Calculated properties

HSE06 on r²SCAN geometries gives a single interstitial La atom in a-Zn<sub>2</sub>SiO<sub>4</sub> (E<sub>F</sub> at midgap) (remark: not checked against measurements; a learned potential made the glass) a ground-state charge state of 3 e.
r²SCAN molecular dynamics predicts that the recoil ejection of F from the surface of ruthenium (0001) (clean starting surface, added fluorine coverage 4.0 nm⁻²) (momentum imparted along the outward normal to F lying 0.01 Å below the uppermost atom and held to the surface by 3 F-Ru bonds, 0.76 nm² surface cell at 0 K) (remark: this method missed its lab check on differences between elements' cohesive energies; the fragment may still share charge with the slab where its flight was stopped) has a threshold energy for recoil ejection of 4.20 eV and a threshold recoil energy normalized to the frozen-atom removal energy of 1.01.
binary-encounter-Bethe (BEB) theory on Hartree-Fock orbitals with an ωB97M-V threshold predicts that gaseous SeEtCl (name: chloro(ethyl)selenium) (remark: this method missed its lab check) has a total electron-impact ionization cross section at the peak of 12.7 Å².
r²SCAN gives a Zn atom (bonded to 4 O; 3.08 Å from the defect) at an O vacancy holding two H (charge +2; as one H on metal and a hydroxyl; the missing O was bonded to 4 Zn; nearest metals Zn at 1.8 Å, Zn at 2.1 Å, Zn at 2.7 Å, Zn at 2.9 Å and Ga at 3.5 Å) in amorphous phase of In-Ga-Zn-O with 1:3:6 cation stoichiometry (remark: such values missed their lab check; a learned potential made the glass) a ⁶⁷Zn NQCC (C_Q) of -18.2 MHz and an asymmetry parameter of the nuclear quadrupole interaction of 0.61.
HSE06 on r²SCAN geometries predicts that a Zn atom (bonded to 4 O; 3.58 Å from the defect) at an O vacancy holding one H (charge +1; as H on metal; the missing O was bonded to 1 In, 1 Ga and 1 Zn; nearest metals Ga at 1.9 Å, In at 2.1 Å, Zn at 2.2 Å, Ga at 3.5 Å and Zn at 3.6 Å) in amorphous phase of In-Ga-Zn-O with 1:4:1 cation stoichiometry (remark: such values missed their lab check; a learned potential made the glass; the sign means little, as η is near 1) has a ⁶⁷Zn NQCC (C_Q) of -22.6 MHz.
RPBE//rev-vdW-DF2 predicts that the reaction CCHCH2CHCCHCH2CO* + O* → CCHCH2CHCCHCHCO* + OH* on Pt(111) (remark: not checked against measurements) has a ΔE<sub>rxn</sub> (species adsorbed separately) of -0.14 eV.
rev-vdW-DF2 with HSE06 band edges gives Mn on Al's site in ScAl7N8 [Cm] (an ordered alloy, on the 2a site with 4 N neighbours at a mean 1.91 Å, with the pure elements as reservoirs) (remark: not checked against measurements) a formation energy with the Fermi level at midgap of 3.38 eV and a favoured charge state with the Fermi energy at the middle of the band gap of 0.00 e.
HSE06 predicts that a nearest-neighbor B<sub>Si</sub>–La<sub>Hf</sub> pair in tetragonal hafnium silicate [I4<sub>1</sub>/amd] (ground-state configuration in each charge state) (remark: the pair may not be bound; not checked against measurements) has a charge-state transition level (−/2−) referenced to the VBM of 1.84 eV, a pressure coefficient of ε(-1/-2) − E<sub>V</sub> of 6 meV/GPa and a pressure derivative of the (-1/-2) level depth below the conduction-band minimum of 18 meV/GPa.
RPBE//r²SCAN+rVV10 predicts that the reaction H2O(g) → OH* + H* (dissociative adsorption; OH goes to the In adatom and H to the N rest atom) at an adatom and the nearest rest atom (bare In and bare N) on clean (2×2)-reconstructed InN(000-1) with indium adatoms (1.30 nm² supercell) (remark: not checked against measurements) has a reaction energy from separated reactants to product of -2.29 eV.
HISS gives a V_Si defect in the near-interface region of SiO<sub>2</sub>-on-Si<sub>0.75</sub>Ge<sub>0.25</sub>(110) with Si<sub>0.75</sub>Ge<sub>0.25</sub> pseudomorphically strained to Si (2.9 Å into Si<sub>0.75</sub>Ge<sub>0.25</sub> from interface no. 1, site having 2 Ge and 2 Si atoms as bonding partners) (remark: one site in one model; includes a wider rearrangement of the stack; the carrier is trapped on other atoms nearby; its rebonding leaves an atom further out short of a bond; not converged with the cell's size; the same calculation in HSE06 missed its lab check) an effective correlation energy U for defect charge q = 0 of 0.93 eV and an effective correlation energy U for defect charge q = -1 of 0.16 eV.
HSE06 ΔSCF on r²SCAN geometries predicts that a nearest-neighbor F<sub>C</sub>–Ge<sub>Si</sub> pair in 4H-silicon carbide [P6<sub>3</sub>mc] (4H polytype, charge -1, on the C site with 4 Si at 1.88 to 1.90 Å and the Si site with 4 C at 1.88 to 1.89 Å, atom: Ge with 3 C at 1.95 to 2.06 Å and 1 F at 2.48 Å, part of the defect) (remark: such values missed their lab check) has a Ge 2p core-level binding energy shift relative to substitutional Ge on the Si site in charge state 0 of -0.89 eV.
PBEsol ΔSCF on r²SCAN+rVV10 geometries gives an I atom (bonded to 3 Cu of the surface; one of 3 alike) of reacted InI3 (split into In (on Cu) and 3 × I (on Cu)) on bare Cu(111) (coverage 1.14 per nm²) (remark: not checked against measurements; other products may be lower) an I 3d5/2 binding energy shift relative to I bonded to In in gas-phase InI<sub>3</sub> (work function of the adsorbate-free surface added) of -1.95 eV.
harmonic transition-state theory on r²SCAN+rVV10//rev-vdW-DF2 predicts that Co(CO)<sub>4</sub>* → Co(CO)<sub>3</sub>* + CO* over CoAl(110) terminated by Al and Co, H precoverage 4.4 nm⁻² (supercell area of 0.91 nm²) (remark: the same calculation in rev-vdW-DF2 missed its lab check on clean surfaces' barriers; it may split as it lands; the slab's lower magnetic state isn't used; may be too fast, as any rise to the separated fragments isn't counted) has a log10 k<sub>f</sub>(200 °C) in s⁻¹ of 12.5, a log10 k<sub>f</sub>(300 °C) in s⁻¹ of 12.6 and a log10 k<sub>f</sub>(400 °C) in s⁻¹ of 12.6.
r²SCAN with semicore states gives an In atom (bonded to 6 O at 2.12 to 2.32 Å) in In-Ga-O in the amorphous phase (In:Ga at. ratio 1:1) (undefected host, quenched structure no. 8) (remark: such values missed their lab check, which had only other elements; a learned potential made the glass) a C_Q(¹¹⁵In) of 207 MHz.
LAK on r²SCAN geometries gives a Ga atom (bonded to 4 O at 1.80 to 1.88 Å) (the higher in coupling of 2 such) in In-Ga-O in the amorphous phase (In:Ga at. ratio 1:5) (undefected host, quenched structure no. 7) (remark: such values missed their lab check; a learned potential made the glass) a C_Q(⁷¹Ga) of -19.6 MHz.
optB88-vdW//rev-vdW-DF2 gives the elementary step SiI<sub>3</sub>OCH(CH<sub>2</sub>N(CH<sub>3</sub>)<sub>2</sub>)(CH<sub>3</sub>)* → SiI<sub>3</sub>* + dmap* on Ni/Si-terminated NiSi(010), axis setting b < a < c (dmap: 1-dimethylamino-2-propoxide) (remark: the same calculation in rev-vdW-DF2 missed its lab check; the surface itself rearranges; the path may rise further; it probably has a faster way to split; only an estimate, as no saddle converged) a reaction barrier measured from the adsorbed reactant of 0.16 eV.
PBEsol gives polar orthorhombic (Pca21) HfO2 with Ca on 6.25% of the cation sites and compensating vacancies on 3.12% of the O sites ((111) film at -2% biaxial strain, one quasi-random Hf30Ca2O62 cell, lowest unconstrained path found for polarization reversal in 32 formula units) (remark: not checked against measurements) an energy barrier for polarization reversal of 24.1 meV per formula unit.
HSE06 predicts that the Rh<sub>i</sub> defect in alpha-aluminum oxide (charge 0, spin 1/2, about C1 symmetry, nucleus: Al with 6 O at 1.85 to 1.97 Å, 3.99 Å from the atom with the most spin) (remark: the isotropic part lacks core polarization) has a smallest-magnitude principal value of the ²⁷Al hyperfine tensor of 13.8 MHz, an intermediate-magnitude principal value of the ²⁷Al hyperfine tensor of 14.0 MHz and a principal ²⁷Al hyperfine coupling of largest magnitude of 17.9 MHz.
LDA on r²SCAN+rVV10 geometries predicts that the short-circuited TiN(111)/wz-Al<sub>0.67</sub>Sc<sub>0.33</sub>N(0001)/TiN(111) heterostructure with each electrode terminated by its Ti plane (N = 8 cation planes, zigzag-chain ordered alloy, rock-salt TiN electrodes strained to the film, abrupt, single domain, Ta monolayer in place of the first-plane electrode metal at the top interface, polarization pointing away from the bottom interface) (remark: the same calculation in HSE06 missed its lab check; the electrode is strained by up to 5.6%) has a Φ<sub>n</sub> (P pointing away from the interface) of 0.48 eV, an electron Schottky barrier height with polarization pointing toward the interface of 1.28 eV, a p-type Schottky barrier with polarisation pointing away from the interface of 2.36 eV and a Schottky barrier for holes Φ<sub>Bp</sub> (P toward the contact) of 1.55 eV.
HSE06 gives a Ge dangling bond (backed by three O) near the interface of GeO2 on Ge(001) (3.7 Å into the amorphous GeO2 from interface 2, total charge 0, reaction: Ge• + HF → Ge-F + H) (remark: one path at one site in one model; the path isn't fully converged; not checked against measurements) an E<sub>a</sub> (forward) of 1.87 eV and a reverse barrier of 0.64 eV.
BEEF-vdW on rescaled rev-vdW-DF2 geometries predicts that interstitial S in the subsurface of Co/Si-terminated CoSi<sub>2</sub>(110) (1.2 S atoms/nm², lowest-energy site within 2.15 Å below the surface) (remark: the same calculation in rev-vdW-DF2 missed its lab check on pure metals; metastable, as a structure with a displaced host atom lies over 1 eV lower) has an absorption energy E<sub>abs</sub> (S from gaseous H<sub>2</sub>S minus H<sub>2</sub>, negative values exothermic) of 3.04 eV and an energy relative to adsorbed S of 4.20 eV.
r²SCAN gives cleavage on the (10-10) plane of BN [P63mc] (wurtzite structure, cut between atomic planes 1.47 Å apart, with B and N outermost on both sides) a tensile stress across the cleavage plane when rigidly opened by 1.05 Å of 38.6 GPa, a tensile stress across the cleavage plane when rigidly opened by 1.4 Å of 17.9 GPa, a tensile stress across the cleavage plane when rigidly opened by 1.9 Å of 6.53 GPa, a tensile stress across the cleavage plane when rigidly opened by 2.6 Å of 2.10 GPa and a tensile stress across the cleavage plane when rigidly opened by 3.6 Å of 0.52 GPa.
transition-state theory on ωB97M-V//r²SCAN+rVV10 gives the ligand transfer F* + SiCl2(CH3)2 → Cl* + SiFCl(CH3)2, which hands Cl to a top Ga atom (originally bonded to 5 F) on amorphous-phase GaF<sub>3</sub> (1.39 nm² supercell) (remark: r2SCAN+rVV10 missed its lab check on barriers; one site of one small amorphous model) a log10 of the reaction rate per free site (s⁻¹) from the gas at 1 Torr and 150 °C of 3.0, a log10 of the reaction rate per free site (s⁻¹) from the gas at 1 Torr and 250 °C of 2.5, a log10 of the reaction rate per free site (s⁻¹) from the gas at 1 Torr and 350 °C of 2.1, a log10 of the first-order rate constant in s⁻¹ for reaction of the adsorbed reactant at 150 °C of 8.8, a log10 of the first-order rate constant in s⁻¹ for reaction of the adsorbed reactant at 250 °C of 9.4 and a log10 of the first-order rate constant in s⁻¹ for reaction of the adsorbed reactant at 350 °C of 9.9.
PBE0-D3(BJ)//ωB97X-D3(BJ) (ωB97X-V for some structures) predicts that the gas-phase ligand exchange MoOCl4 + Al(N(CH3)2)3 → MoO(N(CH3)2)Cl3 + Al(N(CH3)2)2Cl (remark: not checked against measurements) has an activation enthalpy ΔH‡ at 298 K for the singlet pathway from isolated reactants of -91.8 kJ mol⁻¹.